Simulation summary

cubic ReO3 [Pm-3m] / PBE+SOC / mean Fermi velocity 8.240 10⁵ m/s
HgZrNSb [P3m1, No. 156] / MS2 / mean Fermi velocity 3.184 10⁵ m/s